Calculated properties

BaSrAl7Ge (P4mm, no. 99) was studied in PET-OMat-S (machine-learned potential), where its K_0 equals 53 GPa.
Ga3PAsSb (P3m1) (-0.75% biaxial strain in the (0001) plane) was studied in PBEsol, where its strain energy per atom equals 1.378 meV per atom and its half-trace of the in-plane stress tensor (compression negative) equals -1.131 GPa.
Within PBE, CoTi (Pm-3m, no. 221) is found to have a near-Fermi-level density of states (DOS, window half-width ≈ 0.2 eV) of 0.908 states/eV per atom, a Fermi velocity averaged over the Fermi surface of 3.449 10⁵ m/s, a DOS spin polarization near E_F of 36.71 % and a maximum local spin moment of 0.894 Bohr magnetons.
Li3SeS2 (P4/mmm, no. 123) was studied in MACE-MPA-0 (machine-learned potential) (remark: without LO-TO splitting), where its top zone-centre optical mode equals 260 cm^-1.
Within PBE, NaLiTe2 (P63/mmc) is found to have a mean atomic volume of 28.8 A^3/atom.
Within vdW-DF, a two-dimensional (2D) nanosheet of ordered W0.5Mo0.5S2 (uniaxial strain of +1% in the sheet plane, transverse to the shortest primitive vector) is found to have an ionisation energy of 5.84 eV.
Within PBEsol, Nb3AsP2 (Cm, no. 8) (Cm configuration, 42% heteroatomic pairs) is found to have a mean atomic volume of 16.1 A^3/atom.
Within PBEsol, Zr2TaNb2N5 (R3m, no. 160) is found to have a mean atomic volume of 11.0 A^3/atom.
MgZnO2 (P3m1) was studied in MACE-MPA-0 (machine-learned potential), where its K_0 equals 126 GPa.
Within PBE, Zr2CO (Imma) is found to have a mean atomic volume of 12.7 A^3/atom.
RuCoNiSi6 (P3m1, no. 156) (biaxially strained by +2% in the (0001) plane) was studied in PET-OMat-S (machine-learned potential), where its mean atomic volume equals 14.1 A^3/atom.
Within r²SCAN, CsMnTiF7 (Cmcm, no. 63) is found to have a maximum local spin moment of 4.620 Bohr magnetons.